DFT results

Al₄Ru₅Mn (space group P4/mmm) by DFT (r2SCAN) => B_0 218 GPa
Mn3WO6 (space group R-3) by r2SCANh => formation energy per atom -2.2 eV per atom
A15 Ta₃Sb(111) surface by r2SCAN+rVV10 => work function Φ 4.0 eV
SnHf₂C MAX phase(0001) surface by DFT (PBEsol) => specific surface energy 2.0 J/m^2